{"formula": "w-AlN:Gd with Gd at 8.33% of cation sites", "case": "(0001) film, +3% epitaxial strain, one Al44Gd4N48 SQS supercell", "xc": "DFT-PBEsol", "remark": "the same calculation in r2SCAN+rVV10 missed its lab check", "electromechanical coupling coefficient k_t² [%]": 18.9}